Simulation summary

| crystal | symmetry | system | method | binding energy of the lowest Q = 0 exciton [eV] | E_X (lowest bright state) [eV] | n_BSE(589 nm) |
|---|---|---|---|---|---|---|
| SbInF₆ | R3̄ | at the lattice parameters of SbRhF₆ | G0W0+BSE | 0.974 | 4.901 | 1.749 |